Calculated properties

* LiY2S3 [C2/m, No. 12]: r2SCAN D_calc 3.79 g/cm^3, energy above the lowest-energy combination of other phases 12 meV atom⁻¹, cohesive energy (E_coh) 5.29 eV/atom, Fermi-level density of states 0.31 per eV per atom
* Sr2MgNiMn4O12 [C2/m, No. 12]: r2SCAN D_calc 4.40 g/cm^3, energy above the lowest-energy combination of other phases 6 meV atom⁻¹, cohesive energy (E_coh) 5.19 eV/atom
* Na4Ga3Ge3O12Cl [P-43n]: r2SCAN D_calc 3.27 g/cm^3, energy above the lowest-energy combination of other phases -11 meV atom⁻¹, cohesive energy (E_coh) 4.61 eV/atom
* Y9HgTaMo5O32 [P2, No. 3]: r2SCAN D_calc 5.92 g/cm^3, energy above the lowest-energy combination of other phases 26 meV atom⁻¹, cohesive energy (E_coh) 6.45 eV/atom
* Th2Ni2InBi [R3m, No. 160]: r2SCAN D_calc 10.38 g/cm^3, energy above the lowest-energy combination of other phases 4 meV atom⁻¹, cohesive energy (E_coh) 4.91 eV/atom
* AgTe5 [Cmcm, No. 63]: rev-vdW-DF2 D_calc 6.95 g/cm^3, energy above the lowest-energy combination of other phases 6 meV atom⁻¹, Fermi-level density of states 0.58 per eV per atom
* Ga2Al2Hf3Sn2O16 [C2/m, No. 12]: PBEsol D_calc 6.87 g/cm^3, energy above the lowest-energy combination of other phases 57 meV atom⁻¹
* Hf4TaCuSn3 [P-31m]: r2SCAN D_calc 12.27 g/cm^3, energy above the lowest-energy combination of other phases 4 meV atom⁻¹, cohesive energy (E_coh) 5.61 eV/atom, Fermi-level density of states 0.70 per eV per atom
* Sr2CaLa2Ce3O12 [Amm2, No. 38]: r2SCAN D_calc 5.88 g/cm^3, cohesive energy (E_coh) 6.47 eV/atom
* YNb3O6 [P-62m, No. 189]: r2SCAN D_calc 6.02 g/cm^3, energy above the lowest-energy combination of other phases -26 meV atom⁻¹, cohesive energy (E_coh) 7.04 eV/atom
* Mg2CoH6 [P42/mnm]: r2SCAN D_calc 2.49 g/cm^3, energy above the lowest-energy combination of other phases 162 meV atom⁻¹, cohesive energy (E_coh) 2.57 eV/atom, Fermi-level density of states 0.15 per eV per atom
* K4Ti9O20 [C2, No. 5]: r2SCAN+U D_calc 3.39 g/cm^3, energy above the lowest-energy combination of other phases 34 meV atom⁻¹
* NbSI2 [C2, No. 5]: r2SCAN+D4 D_calc 4.88 g/cm^3, energy above the lowest-energy combination of other phases 132 meV atom⁻¹
* SrSc2Se4 [Pnma, No. 62]: r2SCAN+rVV10 D_calc 4.78 g/cm^3, energy above the lowest-energy combination of other phases -28 meV atom⁻¹, cohesive energy (E_coh) 5.15 eV/atom
* Bi2Te3 [C2/m]: optB86b-vdW D_calc 7.85 g/cm^3, energy above the lowest-energy combination of other phases 61 meV atom⁻¹, Fermi-level density of states 0.02 per eV per atom; vs experiment: Bi2Te3 (tetradymite structure, R-3m): density = 7.86 g/cm³ (from X-ray cell)
* BaScSb2 [P21/c]: optB86b-vdW D_calc 5.33 g/cm^3, energy above the lowest-energy combination of other phases 39 meV atom⁻¹, Fermi-level density of states 0.22 per eV per atom
* Mg3PN [Pm-3m]: r2SCAN D_calc 2.75 g/cm^3, energy above the lowest-energy combination of other phases 14 meV atom⁻¹, cohesive energy (E_coh) 3.55 eV/atom
* MoRu3Si4 [R3, No. 146]: r2SCAN D_calc 7.99 g/cm^3, energy above the lowest-energy combination of other phases 62 meV atom⁻¹, cohesive energy (E_coh) 5.93 eV/atom, Fermi-level density of states 0.64 per eV per atom
* La5CuBi3 [P6_3/mcm, No. 193]: PBEsol D_calc 8.52 g/cm^3, energy above the lowest-energy combination of other phases 6 meV atom⁻¹, Fermi-level density of states 1.23 per eV per atom
* NbSe5 [Cmcm, No. 63]: vdW-DF3-opt2 D_calc 5.50 g/cm^3, energy above the lowest-energy combination of other phases 49 meV atom⁻¹, Fermi-level density of states 0.28 per eV per atom
* Mn3FeNi6 [Cm]: r2SCAN D_calc 8.32 g/cm^3, cohesive energy (E_coh) 4.37 eV/atom, Fermi-level density of states 0.497 per eV per atom
* TiSn5O12 [P-42_1m, No. 113]: HSE06 D_calc 6.55 g/cm^3, energy above the lowest-energy combination of other phases 14 meV atom⁻¹
* BaIr2Si2 [P2_1/c, No. 14]: r2SCAN D_calc 9.33 g/cm^3, energy above the lowest-energy combination of other phases -125 meV atom⁻¹, cohesive energy (E_coh) 6.08 eV/atom, Fermi-level density of states 0.31 per eV per atom
* Cd2Ga4SiP4S4 [P-4]: r2SCAN D_calc 4.03 g/cm^3, energy above the lowest-energy combination of other phases 77 meV atom⁻¹, cohesive energy (E_coh) 3.48 eV/atom
* beta-Be3N2: r2SCAN+rVV10 D_calc 2.71 g/cm^3, energy above the lowest-energy combination of other phases 31 meV atom⁻¹, cohesive energy (E_coh) 5.48 eV/atom; vs experiment: density = 2.71 g/cm³ (β, hexagonal, theoretical (X-ray) density)
* BaZn3GeN4 [Cm, No. 8]: r2SCAN D_calc 6.48 g/cm^3, energy above the lowest-energy combination of other phases 60 meV atom⁻¹, cohesive energy (E_coh) 3.61 eV/atom
* Cs2Rb2KTlCd2Ga2Se8 [P2_1, No. 4]: r2SCAN D_calc 4.65 g/cm^3, energy above the lowest-energy combination of other phases 7 meV atom⁻¹, cohesive energy (E_coh) 2.98 eV/atom
* CsBaCrN3 [Cmce, No. 64]: r2SCAN D_calc 5.21 g/cm^3, energy above the lowest-energy combination of other phases 71 meV atom⁻¹, cohesive energy (E_coh) 4.10 eV/atom
* Ca6Sn2NH [Fm-3m, No. 225]: r2SCAN D_calc 3.46 g/cm^3, energy above the lowest-energy combination of other phases -55 meV atom⁻¹, cohesive energy (E_coh) 3.54 eV/atom
* ordered Rb0.75K0.25BiO3 [P4/mmm, No. 123]: r2SCAN D_calc 7.27 g/cm^3, energy above the lowest-energy combination of other phases 83 meV atom⁻¹, cohesive energy (E_coh) 3.50 eV/atom, Fermi-level density of states 0.42 per eV per atom
* TeSeO4 [P4_2/m, No. 84]: r2SCAN+rVV10 D_calc 4.96 g/cm^3, energy above the lowest-energy combination of other phases 25 meV atom⁻¹, cohesive energy (E_coh) 3.67 eV/atom; vs experiment: TeSeO4 (Cc): density = 4.927 g/cm³ (X-ray diffraction)
* ZrO2 [Pbcn, No. 60]: r2SCAN D_calc 5.48 g/cm^3, energy above the lowest-energy combination of other phases 41 meV atom⁻¹, cohesive energy (E_coh) 7.49 eV/atom; vs experiment: ZrO2 (P21/c): cohesive energy = 7.59 eV per atom (atomization enthalpy at 298 K, from measured heats, thermochemical cycle); ZrO2 (phase not stated): density = 5.7 g/cm³ (298 K)